Computed values

sperrylite (PtAs₂) by HSE06 => Debye temperature 394 K [observed: Debye temperature 325 K (approximate)]
hexagonal DyCuGe (P6₃mc) by r²SCAN0 => Debye temperature 328 K